The etch step (*Si)2Si(OH)2 + H2O(g) → (*Si)Si(OH)3 + *SiH (H2O breaking the Si-Si back bond; once the site has reacted with 1 H2O) on Si(111), with one H on each top Si atom (1.15 nm² cell) was studied in HSE06-D3(BJ)//r2SCAN+rVV10 with a ωB97M-V cluster correction (remark: not checked against measurements), where its adsorption energy of the pre-reaction complex (negative if exothermic) equals -0.43 eV and its reaction energy from separated reactants to product equals -0.80 eV.
Within r2SCAN+rVV10, the etch step (*O)2SiF2 + CF4(g) → (*O)SiF3 + *OCF3 (CF4 breaking the Si-O back bond) on F/SiO2(0001) (α-quartz, F coverage 9.7 nm⁻²) (1.44 nm² cell) (remark: not checked against measurements) is found to have an adsorption energy of the pre-reaction complex (negative if exothermic) of -0.22 eV, a reaction energy from separated reactants to product of 1.34 eV and a product energy relative to the separated reactants at the best site found of 0.92 eV.